{"formula": "aqueous [Co(OH)3(H2O)3]", "case": "octahedral, singlet", "xc": "ωB97M-V/SMD//B3LYP-D4 with no outer waters", "lowest Co–OH Wiberg bond index": 0.54, "largest Co–O(hydroxo) Wiberg bond index": 0.55, "Wiberg bond index between cobalt and the aqua ligand": 0.22}